DFT results

Q: What does r²SCAN+rVV10 give for Ti-doped monoclinic ZrO₂ (P21/c) with 6.25% of cation sites substituted (epitaxial constraint: polar phase (001), biaxial strain -1%, orientation of lowest energy for this phase, 1 SQS, Zr₃₀Ti₂O₆₄)?
A: The mean Born effective charge of Ti is 5.21 e, the mean Born effective charge of Zr is 5.33 e and the mean Born effective charge of O is -2.66 e.